Computed values

triclinic In2Ga4ScAlSe12 (P1, triclinic), -0.75% biaxial strain in the (010) plane by PBEsol0 → calculated direct gap E_g,dir 2.128 eV
NaI (Fm-3m) by GW (G₀W₀@PBE) → calculated direct gap E_g,dir 5.805 eV; vs lab value: band gap = 5.9 eV